HfTiGe2 [Cmmm], +2.25% biaxial strain in the (100) plane, other dimensions held | GGA-PBEsol | theoretical energy gap 0.00 eV